First-principles data

RPBE at r2SCAN's lattice run on monoclinic hafnium dioxide (P2₁/c), complex formed by hafnium-site silicon and hafnium-site silicon, charge -2, C1 symmetry finished: ⟨d(Si–O)⟩ (4 neighbors, defect Si with the smaller minimum Si–O distance) = 1.699 Å, avg. Si–O separation (3 O neighbours, Si of the defect more distant from its closest O) = 1.797 Å